TASK run on O vacancy near the amorphous-Al2O3/bixbyite-In2O3(001) interface, 7.3 Å into the bixbyite In2O3 from interface 1, at a site bonded to 4 In (remark: one site in one model; the same calculation in HSE06 missed its lab check) finished: EV-referenced ε(+1/0) of bixbyite In2O3 = 2.22 eV